Calculated properties

| crystal | case | theory | remark | transition-state Al–Cl bond length for the bond being broken [Å] | total net Bader charge of the adsorbed species in the TS geometry [e] | ZPVE correction to the forward barrier height [eV] |
|---|---|---|---|---|---|---|
| the reaction AlCl3* → AlCl2* + Cl* on Al-terminated RuAl(100) precovered with 1.9 tmm per nm² | 1.07 nm² cell, tmm: trimethylenemethane | rev-vdW-DF2 | the saddle has no imaginary mode on a rigid slab; the saddle is mainly another motion than the bond's breaking | 4.00 | -1.58 | -0.03 |